Nb on Mo's site beside O on S's site in free-standing monolayer 2H-MoS2 by r2SCAN+rVV10 (remark: a lower bound, as the guest's own compounds aren't counted; not checked against measurements) → ΔEf(q = 0) at the Mo-rich limit, with μ_Nb set by Nb(bcc) and μ_O by O₂(g) -3.43 eV, ΔEf(q = 0) at the S-rich limit, with μ_Nb set by Nb(bcc) and μ_O by O₂(g) -4.82 eV
interstitial Se inside the layer in free-standing monolayer 2H-WSe2 by r2SCAN+rVV10 (remark: the same atoms are lower as another defect; not checked against measurements) → ΔHf (neutral, Δμ_Se = 0, bulk Se reference) 6.11 eV, formation energy in charge state 0 with the chemical potentials at the W-rich limit 6.93 eV, formation energy in charge state 0 with the chemical potentials at the Se-rich limit 6.11 eV